{"formula": "Ca2GeO4", "sg": "P21/c", "xc": "PW91", "calculated widest DOS gap near the Fermi level EF [eV]": 4.097, "calculated energy separation between the highest filled and lowest empty states [eV]": 4.097}
{"formula": "orthorhombic ordered Ge0.5Si0.5O2 (1 1 0) surface", "sg": "C222_1", "case": "5.1 Å thick layer", "xc": "HSE06@PBE", "E_vac − E_VBM [eV]": 9.83}
{"formula": "orthorhombic LaNi2Pt3", "sg": "Cmmm", "xc": "DFT (PBE)", "remark": "doubtful", "mixing enthalpy with respect to P6/mmm LaNi5 and P6/mmm LaPt5 [meV per atom]": -49.44}
{"formula": "tetragonal K2PdCl4 (potassium tetrachloropalladate)", "sg": "P4/mmm", "xc": "DFT (PBEsol)", "unit cell dimension a [angstrom]": 6.985, "lattice constant c [angstrom]": 4.093, "mass density [g/cc]": 2.714, "average nearest-neighbor distance ⟨dNN⟩ [angstrom]": 2.555, "average distance from K to its 8 nearest neighbors [angstrom]": 3.212, "experiment": "a = 7.04, c = 4.1 Å (tetragonal), density 2.67 g/cm³ (flotation)"}
{"formula": "Au5CuSn6", "sg": "R-3", "xc": "DFT (r2SCAN)", "unit cell dimension a [angstrom]": 7.509, "lattice constant c [angstrom]": 16.44}
{"formula": "GeBiSbTe4", "case": "nanosheet", "xc": "DFT (r2SCAN)", "calculated widest DOS gap near the Fermi level EF [eV]": 0.606, "calculated energy separation between the highest filled and lowest empty states [eV]": 0.606}
{"formula": "α-titanium tribromide", "xc": "DFT (LDA)", "density of states N(E) averaged over approximately EF ± 0.2 eV [states/eV per atom]": 0.719, "spin polarization near the Fermi level [%]": 99.77, "largest on-site spin moment [Bohr magnetons]": 1.058}
{"formula": "La3LuO6", "sg": "Cm", "xc": "DFT (PBE)", "electron effective mass [m0]": 2.37}
{"formula": "Sn3S2Se4", "case": "nanosheet", "xc": "SCAN", "E_vac − E_VBM [eV]": 6.45}
{"formula": "trigonal BeCdZnSe3 (11-20) surface", "sg": "P3m1", "case": "5.9 Å thick layer", "xc": "DFT (r2SCAN)", "calculated lowest direct band-gap energy E_dir [eV]": 2.473}
{"formula": "ZrO2", "sg": "Pca21", "case": "(100) surface, 10.5 Å film", "xc": "optB88-vdW", "remark": "doubtful: it includes the strain energy of another functional's geometry", "surface energy [J/m^2]": 1.60, "experiment": "ZrO2 (monoclinic, P21/c): mean surface energy 1.9 J/m² (surface enthalpy, derived from calorimetric data)"}
{"formula": "trigonal ZrSnS3Se", "sg": "P3m1", "case": "N_Se, site fraction 1/4", "xc": "PBE+D3(BJ)", "remark": "doubtful", "calculated widest DOS gap near the Fermi level EF [eV]": 0.227}